Calculated properties

| formula | symmetry | system | theory | remark | result |
|---|---|---|---|---|---|
| SrBeF₄ | P2₁/c | Li at the Be position, 1-in-8 replacement | DFT-HSE06 | - | substitution energy E_sub 5.63 eV |
| Y2AuZn7 | C222 | - | DFT-r2SCAN | doubtful: the k-mesh, or the interpolation on it, may be too coarse | cell length a 5.850 Å; b 5.876 Å; c 10.49 Å |
| Hg₃SSe₂ | Cc | In at the Hg position (site 3 of 3), 1-in-18 replacement | DFT (LDA) | - | calculated E_gap (HOMO-LUMO) 0.000 eV |
| Ga₃N₂P | Cm | Si at the N position (site 3 of 4), 1-in-12 replacement | DFT-r2SCAN | - | calculated E_gap (HOMO-LUMO) 0.000 eV |
| Mn₂FeGe (110) | F-43m | d_slab = 8.0 Å | DFT-HSE06 | - | DOS near E_F (about ±0.2 eV) 0.295 states/eV per atom; spin polarization around the Fermi energy 10.12 %; maximum local spin moment 3.902 Bohr magnetons |
| Nb2Sb12Te21 | P1 | close pair | DFT-r2SCAN | doubtful: it includes the strain energy of another functional's geometry | pair interaction energy (negative = attractive) -0.043 eV |
| HfPt₂S₂Se₄ | C2/m | freestanding sheet, thickness of 2 layers | rVV10 | - | hole effective mass (harmonic mean over directions) 1.334 m_e |
| kyanite (Al2SiO5) | P-1 | Sb substituting for Al (site 4 of 4), 1 in 8 | DFT-HSE06 | - | cell length a 5.744 Å; b 7.274 Å; c 8.099 Å; ⟨d_NN⟩ (dopant site, 6-fold coordination) 2.210 Å; volumetric strain based on volume per atom 7.883 % |
| BaIn₂O₄ | P2₁/m | Si at the In position (site 1 of 2), 1-in-8 replacement | WC | doubtful: it includes the strain energy of another functional's geometry | substitution energy E_sub -0.89 eV |
| MgLa₂O₄ (110) | Cmce | d_slab = 7.5 Å | v2-sregTM | - | ionization potential 4.66 eV |
| CaPdRuGe₂ | I-4m2 | neutral Ge self-interstitial, 25-atom supercell, elemental reference states | SOGGA | doubtful: it includes the strain energy of another functional's geometry | E_f 2.85 eV |
| Rh₃NiB₂ | C2/m | neutral Ni vacancy, 36-site supercell | DFT-PBEsol | - | DOS near E_F (about ±0.4 eV) 0.678 states/eV per atom |
| FeIr₂Pd (11-20) | R3m | d_slab = 6.7 Å | DFT-HSE06 | - | E_vac − E_F 4.57 eV |
| Co4InS8 | F-43m | (001) surface, 4.8 Å film | rMS-RPBEl | - | E_vac − E_F 5.16 eV |
| BeTi | Pm-3m | neutral Be vacancy, 64-atom cell | DFT-r2SCAN | - | average outward displacement of the defect's nearest neighbors -0.084 Å; largest displacement of a host atom 0.084 Å |
| Au₂SbF₈ | C2/m | freestanding sheet, thickness of 2 layers | HSE06+D3(BJ) | - | calculated bandgap energy 0.00 eV |
| NiCu₂ (0001) | P-3m1 | d_slab = 12.2 Å | HSE12s | doubtful: the run may have ended in a false, metastable or unconverged electronic or spin state | E_vac − E_F 4.61 eV |
| marcasite-type RuN₂ (100) | - | d_slab = 4.1 Å | HSEsol+SOC | - | E_vac − E_F 4.91 eV |
| Ti₂Pt₉Pd | P4/mmm | Co at the Pt position (site 3 of 4), 1-in-18 replacement | DFT-PBEsol | - | substitution energy E_sub 0.61 eV |
| AgPb2ClBr4 | C2/m | - | HSE12 | - | calculated lowest direct bandgap 3.346 eV |
| CaRu₂BGe₂ | P4/mmm | Cu at the Ru position, 1-in-8 replacement | r2SCAN-L | - | DOS near E_F (about ±0.4 eV) 0.370 states/eV per atom |
| Pt₂AgTe₃ | P-3m1 | neutral Pt self-interstitial, 36-site supercell | r2SCAN+SOC | doubtful: the average over energy may be far from the value at the Fermi level itself, and can even change the other way | DOS near E_F (about ±0.4 eV) 0.284 states/eV per atom |
| Si₂Ge | P4₃2₁2 | - | GAM | - | mean atomic volume 19.3 A^3/atom |
| WO2Cl2 | Cc | sheet, 3 layers | r2SCAN+rVV10 | - | mean distance to the closest neighbouring atom 1.973 Å; out-of-plane distance between the outermost atoms 18.51 Å; average layer-to-layer distance 6.991 Å |
| Cs4MgP2 | R-3m | - | DFT-HSE06 | - | calculated density 3.171 g/cm³; mean distance to the closest neighbouring atom 3.096 Å; cell length a 6.277 Å; c 28.45 Å; average P nearest-neighbor distance 2.379 Å |
| CsCrI₃ | Pbcn | Se at the I position (site 1 of 2), 1-in-24 replacement | PET-OMat-S (machine-learned potential) | doubtful: a reported test of magnetic order or of stability may not show what is said of it | substitution energy E_sub 0.34 eV |
| Ga₇P₃As₄ | R3m | neutral Ga vacancy (site 5 of 7), 42-atom supercell, elemental reference states | DFT-PBEsol | doubtful | E_f 4.22 eV |
| Ca2CdO3 | - | (001) film, about 10 Å thick ({110} on the underlying cubic axes) | HSEsol | - | calculated bandgap energy 2.65 eV |
| HfGe₂BiO₈ (100) | I-4m2 | d_slab = 10.2 Å | DFT (LDA) | - | DOS near E_F (about ±0.2 eV) 0.211 states/eV per atom |
| Ge₂SbTe₄ (110) | C2/m | d_slab = 11.6 Å | DFT-r2SCAN | - | mean distance to the closest neighbouring atom 2.758 Å; distance between the top and bottom atomic planes of the slab 11.16 Å; smallest interatomic separation 2.634 Å |
| ordered Sn₀.₃₇₅Si₀.₆₂₅ | Pm | Er at the Sn position (site 1 of 3), 1-in-12 replacement | DFT-HSE06 | - | calculated maximum gap around the Fermi energy 0.265 eV; calculated E_gap (HOMO-LUMO) 0.000 eV |
| ilmenite NiTiO₃ | - | Nb at the Ti position, 1-in-8 replacement | mBEEF | not the ground state | M_tot per cell 15 Bohr magnetons; maximum local spin moment 1.632 Bohr magnetons |